Computed values

ordered Sr0.5Ca0.5Zn2Bi2 (C2/m) | rMS-RPBEl (remark: doubtful: it includes the strain energy of another functional's geometry) | ΔE_mix vs. P-3m1 CaZn2Bi2 and P-3m1 SrZn2Bi2: 2.506 meV per atom